dehydrated amorphous SiO2 surface exposing strained silicon atoms and bearing 1.4 free OH groups per square nanometer, N atom (in C4H12NSi; bonded to 2 C and Si; accepting an H bond from O) of reacted SiH2(NEt2)2 (split into C4H12NSi (on O) and C4H10N (on Si)), coverage 0.69 per nm²; HSE06 ΔSCF on r2SCAN+rVV10 geometries (remark: its lab check passed, but had no case like this; one small patch, and a learned potential made the glass; the surface is metastable, as it has a lower form; other products may be lower); N 1s binding energy (referenced to the vacuum level of the adsorbate-free surface, calibrated to one measured line): 404.23 eV